Crystal & Space group & System & Method & out-of-plane strain ε⊥ for the (0001) orientation [%] \\
\hline
Cd5S2Se3 & No. 160 & -0.5% biaxial strain parallel to (0001) & DFT-HSE06 & 0.419 \\